{"formula": "trisilylamine adsorbed on Mo(110), with half a layer of O in threefold hollows (2×1)", "case": "coverage 0.89 per nm², reacted: split into Si3NH6 (on Mo and O) and 3 × H (on Mo), 3 Si-H bonds opened", "xc": "r²SCAN+rVV10", "remark": "not checked against measurements; other products may be lower", "energy change on reactive adsorption of the gas-phase molecule (negative if exothermic) [eV]": -3.54}